At the PBEsol level, Sc_Si–V_Si defect complex in scandium monosilicide (space group Cmcm) (remark: the same calculation in r2SCAN missed its lab check on diffusion in compounds) shows an effective formation energy at 300 °C and exact stoichiometry of 5.19 eV. According to ωB97X-D3(BJ), gaseous WCl2Br⁻ (quintet, anion of: bromodichlorotungsten) has a Hirshfeld charge on W of 0.10 e, a minimum Hirshfeld atomic charge q(Cl) of -0.37 e, a Hirshfeld charge of the most positive chlorine atom of -0.34 e, a Hirshfeld charge on Br of -0.39 e, a Hirshfeld spin population on the W atom of 3.52 and a minimum Cl atomic spin population (Hirshfeld) of 0.14. According to r2SCAN+rVV10, the band of the O-H stretch of weakly hydrogen-bonded OH bonded to Si (one mode per cell) at the reacting site after the step O-HfCl3* + H2S → O-HfCl2(SH)* + HCl (earlier: HfCl4 binds at O-H and loses Cl as HCl) on Q³ α-cristobalite SiO2(101) surface (4.9 SiOH nm⁻²) (A_cell = 1.6 nm²) (remark: such values missed their lab check in r2SCAN+rVV10; the product may have lower forms; rough for a hydrogen-bonded group) has an anharmonic frequency (Morse estimate) of 3138 cm-1. According to rev-vdW-DF2, AlHCl2 on Cu(111) (remark: this method missed its lab check) has an adsorption energy (negative values indicate binding) of -1.43 eV and an E_form (ref. Al(s), HCl(g), H2(g)) of -3.10 eV. At the r²SCAN level, an O atom (bonded to 4 In; 3.34 Å from the defect) at an O vacancy holding two H (charge +2; as one H on metal and a hydroxyl; the missing O was bonded to 4 In; nearest metals In at 2.0 Å, In at 2.1 Å, In at 2.4 Å, In at 2.6 Å and In at 3.5 Å) in amorphous In-Zn-O with In:Zn = 1:1 (remark: such values missed their lab check; a learned potential made the glass) shows a C_Q(¹⁷O) of -2.98 MHz and an EFG tensor asymmetry of 0.57. According to PBEsol (partly with r2SCAN force constants) + T-matrix and Boltzmann transport, a Nb-on-In substitution in zinc-blende indium monophosphide (net charge +2 per defect, number density 1 x 10^20/cm^3, scattering by free charge carriers excluded) (remark: the same calculation in r2SCAN missed its lab check on dopants that give free carriers; from a small supercell, whose images affect the defect strongly) has a lattice thermal conductivity at 300 K with defect scattering from the mass difference only of 45.6 W/m·K. According to DD-r2SCAN, interstitial Ag in 4H-SiC (space group P63mc) (net spin 1 μB at charge 0 and 0 μB at charge -1, in a metastable form at charge -1) (remark: one charge is never the lowest (negative U); such barriers missed their lab check, and real ones can be far lower) has a classical electron-capture energy barrier from the crossing of the configuration-coordinate curves, initial charge 0 of 0.05 eV and a Marcus barrier for electron capture in charge state 0 of 0.03 eV. According to r2SCAN+rVV10, monoclinic (P21/c) HfO2 with Y on 6.25% of the cation sites and compensating vacancies on 1.56% of the O sites (clamped to the polar phase's (111) plane at +3% biaxial strain, in its own lowest orientation, one quasi-random Hf30Y2O63 cell) has a density of 9.990 g/cc and an effective polar phonon frequency ω_eff of 330 cm-1. At the LDA level, wurtzite GaN with Zn on 12.5% of the cation sites and W on 4.17% of the cation sites (stress-free, one quasi-random Ga40Zn6W2N48 cell) (remark: the same calculation in HSE06 missed its lab check) shows a calculated VBM–CBM gap (counting any defect levels) of 0.87 eV. According to r2SCAN-D4//ωB97X-D3(BJ), the gas-phase dissociative ionization e⁻ + TaCl2Br → TaCl2 + Br⁺ + 2 e⁻ (remark: not checked against measurements; a ground state's spin is unsure) has a reaction threshold energy from thermochemistry at 0 K of 15.97 eV. At the ωB97X-D3(BJ) level, the homogeneous gas reaction MoO2Cl2 + CH3OH → MoO(CH3O)(OH)Cl2 (addition route) shows a Hirshfeld partial charge on the Mo atom of the first reactant of 0.89 e, a R_H–O (reacting bond in reactant 2) of 0.96 Å and a Mayer bond order of the reacting H-O bond in the second reactant of 0.98. According to rev-vdW-DF2, splitting of CF3C(O)2CHC(CF3)O* into co-products CHC(CF3)O* and CF3C(O)O* on the (211) face of rhodium (remark: this method missed its lab check) has an activation energy from the adsorbed reactant of 0.53 eV.